Crystal	Functional	E<sub>exch</sub> with layer 2 (minimum) [eV]	Energy barrier for O + H [eV]	E<sub>act</sub> for OH + H [eV]
Pt<sub>3</sub>Sn/Ru(0001) at 160 °C and 10000 Pa	RPBE	1.20	0.48	0.41